Calculated properties

We ran r2SCAN, an upper bound on Na6CuIn7Se14 in R3 and found that its depth of the polar well is 4.0 meV per atom and its barrier to reversing the polarisation is 4.0 meV per atom. We ran r2SCAN+U, an upper bound on Mo7WO24 in R3 and found that its depth of the polar well is 78.2 meV per atom and its barrier to reversing the polarisation is 78.2 meV per atom.